First-principles data

Al2AgSc (101) surface in Pnma by DFT (r2SCAN) => specific surface energy 1.46 J/m2